DFT results

Within r2SCAN, Na2In2GeSe6 [Cc, no. 9] is found to have an electronic dielectric constant of 5.28.